First-principles data

Formula  Symmetry  System  Method  Remark  net spin magnetic moment per cell [μB]  Highest spin moment of any atom [μB]
chalcopyrite CdSnAs$_2$  I-42d  Mn-for-Cd substitution, 1 in 8  AK13  -  5.006  4.376
LaOAt  -  neutral At vacancy in a sheet, 24-atom cell  optPBE-vdW  -  1  0.055
wurtzite InN  P63mc  Ag substituting for In, 1 in 18  r2SCAN+rVV10  -  2.074  0.385
AuLi₇N₂  Cmmm  neutral Au vacancy (V_Au), 40-atom supercell  MGGAC  doubtful: the moment doesn't fit the electron count, so bands are partly filled on this k-mesh  0.848  0.014